1. Sc6Ge2SbSe3 (C2/m, no. 12): DFT (r2SCAN) C44 68.4 GPa, C55 45.6 GPa, C66 43.9 GPa, C15 9.9 GPa, C25 -5.1 GPa, C35 -5.7 GPa